rev-vdW-DF2 run on SiMe2(NMe2)2 adsorbed on bare CoSi2(111), ending in a Si-Co-Si trilayer, coverage 0.91 per nm², intact finished: shortest bond from adsorbate N to surface Si = 2.21 Å